TaAlB (space group Cmcm) | r2SCAN meta-GGA | net magnetization 0.00 μ_B/atom
Pd5Au7 (space group C2/m) | r2SCAN meta-GGA | net magnetization 0.00 μ_B/atom
BaLa2MnS5 (space group I4/mcm) | r2SCAN meta-GGA | net magnetization 0.00 μ_B/atom
Fe2Ni5Al (space group P4/mmm) | r2SCAN meta-GGA | net magnetization 1.02 μ_B/atom
Sc3ZnGa2 (space group P-3m1) | r2SCAN meta-GGA | net magnetization 0.00 μ_B/atom
Ta5Mo6Fe (space group Immm) | r2SCAN meta-GGA | net magnetization 0.14 μ_B/atom
cubic zirconium oxysulfide | r2SCAN meta-GGA | net magnetization 0.00 μ_B/atom
chalcopyrite magnesium silicon arsenide | r2SCAN0 | net magnetization 0.00 μ_B/atom
Sr2Ta5O9 (space group P4/mmm) | r2SCAN meta-GGA | net magnetization 0.00 μ_B/atom
Co2V2O7 (space group P21/c) | r2SCAN+U | net magnetization 0.00 μ_B/atom
A15 V3Sb | r2SCAN meta-GGA | net magnetization 0.00 μ_B/atom
MnFe2Co (space group Fm-3m) | r2SCAN meta-GGA | net magnetization 2.70 μ_B/atom
Sr2EuBiO6 (space group P21/c) | r2SCAN meta-GGA | net magnetization 0.60 μ_B/atom
RbLa(SeO3)2 (space group C2/c) | r2SCAN+rVV10 | net magnetization 0.00 μ_B/atom
Co2P-type MnFeP | r2SCAN meta-GGA | net magnetization 1.33 μ_B/atom
Mn3SiC (space group R-3m) | r2SCAN meta-GGA | net magnetization 0.00 μ_B/atom
TiVN (space group Pmn21) | r2SCAN meta-GGA | net magnetization 0.00 μ_B/atom
Cd2ZnS3 (space group Imm2) | r2SCAN meta-GGA | net magnetization 0.00 μ_B/atom
ScNi2Ge3 (space group I4/mmm) | GGA-PBEsol | net magnetization 0.00 μ_B/atom
BiCu3S4 (space group Pmn21) | r2SCAN meta-GGA | net magnetization 0.00 μ_B/atom
MnAl2Si (space group P42/mnm) | r2SCAN meta-GGA | net magnetization 0.00 μ_B/atom
CrO(PO4) (space group Pnma) | r2SCAN+U+rVV10 | net magnetization 0.00 μ_B/atom
monoclinic zirconium dioxide | r2SCAN meta-GGA | net magnetization 0.00 μ_B/atom
NaNbS6 (space group Cc) | r2SCAN+rVV10 | net magnetization 0.00 μ_B/atom
RbSbO2 (space group C2/c) | r2SCAN meta-GGA | net magnetization 0.00 μ_B/atom
LiFeSiO4 (space group Pc) | r2SCAN+U | net magnetization 0.00 μ_B/atom
Zr3Ni4Sb4 (space group I-42m) | r2SCAN meta-GGA | net magnetization 0.00 μ_B/atom
alpha-ZnP2O6 (space group C2/c) | r2SCAN+rVV10 | net magnetization 0.00 μ_B/atom
CaCr4C4 (space group I4/m) | r2SCAN meta-GGA | net magnetization 0.33 μ_B/atom
Ir2InB2 (space group Cmmm) | r2SCAN meta-GGA | net magnetization 0.00 μ_B/atom
Br3Cl (space group P-1) | rev-vdW-DF2 | net magnetization 0.00 μ_B/atom
Cs2V3O8 (space group P4bm) | r2SCAN meta-GGA (remark: the magnetic order is undecided) | net magnetization 0.08 μ_B/atom